DFT results

formula  symmetry  functional  K_0 [GPa]
tetragonal ZrTiPd  P4/nmm  MACE-MPA-0 (machine-learned potential)  123
PdCuZn2  Pmmn  PBEsol  150